compound; case; theory; remark; result
α-Bi2Te3; substitutional Ru on the Bi site (Ru_Bi), under the most favourable growth conditions for the dopant, Δμ_Ru = -0.34 eV and Δμ_Bi = 0 eV relative to the elemental phases; r2SCAN+rVV10 with HSE06 band edges; not checked against measurements; "formation energy with Fermi level at valence band top (charge +1) 1.67 eV; formation energy with Fermi level at valence band top (charge 0) 1.80 eV; formation energy with Fermi level at valence band top (charge -1) 2.16 eV; formation energy with Fermi level at valence band top (charge -3) 4.31 eV; formation energy with Fermi level in mid gap 1.74 eV"
Br loss from TaBr5* to give TaBr4* and Br* on the Si-terminated (10-12) facet of TaSi2 already carrying 11.8 Si adatoms per nm²; slab cell with a surface area of 1.53 nm²; harmonic transition-state theory on rev-vdW-DF2; "this method missed its lab check on clean surfaces' barriers; may be too fast, as any rise to the separated fragments isn't counted"; "log10 of the forward rate constant in s⁻¹ (200 °C) 11.6; log10 of the forward rate constant in s⁻¹ (300 °C) 11.8; log10 of the forward rate constant in s⁻¹ (400 °C) 12.0; log10 of the reaction probability per collision from the gas (300 °C) 0.0"